Computed values

| Compound | Symmetry | Method | Result |
|---|---|---|---|
| Ag₄Ni₅O₁₀ | P3m1, No. 156 | DFT (r2SCAN) | formation energy -0.8 eV/atom |
| Li₃Sc₃Ni₂Ge₃ | P3m1, No. 156 | DFT-PBE | volume 15 Å³/atom |
| C₅H₄Se₃ | Cmc2₁, No. 36 | r²SCAN+D4 | density 2.77 g/cm³; energy above competing phases 249 meV/atom |
| PdTiF8 | Imm2 | DFT-PBE | formation energy -2.3 eV/atom |
| ZrTiNi2Si2 | Pmn21 | DFT (r2SCAN) | density 6.21 g/cm³; energy above competing phases 19 meV/atom; cohesive energy 5.72 eV/atom; states at Fermi level 0.12 per eV per atom |
| NaAlS₂ | R3̄m, No. 166 | HSEsol | calculated least direct gap 4.09 eV; density 2.70 g/cm³; energy above competing phases 5 meV/atom |
| LiZn₂AlTe₄ | I4̄2m, No. 121 | DFT (r2SCAN) | formation energy -0.7 eV/atom |
| CsScCl₃ | P6₃/mmc, No. 194 | r²SCAN+U | calculated band gap 0.0 eV |
| Ba₂MgOsO₆ | Fm3̄m, No. 225 | DFT (r2SCAN) | energy to give off O2 5.10 eV per molecule; mass that the first step gives off as O2 8.2 % |
| Cs₂CuBeF₆ | P1̄, No. 2 | DFT (r2SCAN) | density 4.27 g/cm³; energy above competing phases 13 meV/atom; cohesive energy 4.29 eV/atom |
| RbInSb₂ | P4₂/ncm, No. 138 | r²SCAN+rVV10 | density 4.69 g/cm³; cohesive energy 2.66 eV/atom |
| iron trisulfide | Im3̄, No. 204 | DFT-PBE | density 4.07 g/cm³; energy above competing phases 196 meV/atom; cohesive energy 3.73 eV/atom; states at Fermi level 0.69 per eV per atom |